r²SCAN+rVV10 + harmonic transition-state theory on rescaled rev-vdW-DF2 geometries and vibrations predicts that inward diffusion of S at the Si-terminated IrSi(011) surface (axes b < a < c, 1.3 S atoms/nm², from its most stable site on the surface to that up to 2.15 Å deep) (remark: not checked against measurements; a whole plane shifted sideways, so it may depend on the slab's size; a lower route may have been missed; the saddle leads to a state with a displaced host atom) has a log₁₀(k/s⁻¹) at 200 °C of -37.5, a log₁₀(k/s⁻¹) at 300 °C of -28.7 and a log₁₀(k/s⁻¹) at 400 °C of -22.6.